[SevenNet-0 (machine-learned potential)] B2 W0.5Mo0.5 (remark: without LO-TO splitting): maximum zone-center phonon frequency (no LO-TO splitting) = 103 cm-1
[PBEsol] TaCo3 (R-3m), +3% uniaxial strain along [0001]: D(E) averaged from about 0.4 eV below to about 0.4 eV above EF = 1.179 states/eV per atom, strain energy = 14.18 meV/atom, uniaxial stress (tension positive) = 13.05 GPa